Computed values

G₀W₀@r2SCAN gives Cs3Ca3H2Br7 [P4/mmm, tetragonal] a calculated excess of the least direct gap over the band gap by G0W0, before the exciton of 0.00 eV.
G₀W₀@r2SCAN gives ZnNH [Cc, monoclinic] a calculated excess of the least direct gap over the band gap by G0W0, before the exciton of 0.00 eV.
G₀W₀@r2SCAN gives alpha-CsSnBr3 a calculated excess of the least direct gap over the band gap by G0W0, before the exciton of 0.00 eV.
G₀W₀@r2SCAN predicts that ordered TiNBr0.5Cl0.5 [Pc, monoclinic] has a calculated excess of the least direct gap over the band gap by G0W0, before the exciton of 0.06 eV.